Simulation summary

Within transition-state theory on r2SCAN+rVV10, the reaction O-H* + HfCl4 → O-HfCl3* + HCl on aminated monoclinic HfO2(001), with 3.8 bridging NH2 and 3.8 bridging OH per nm² (1.06 nm² cell, gas at 10 Pa) (remark: not checked against measurements; the slab has a lower form) is found to have an Ea,des of the gaseous product at 250 °C (Arrhenius) of 0.57 eV, a log10 of the attempt frequency for desorption of the volatile product in s⁻¹ at 250 °C of 15.7 and a lg(k_des/s⁻¹) for gaseous product desorption, T = 250 °C of 10.2.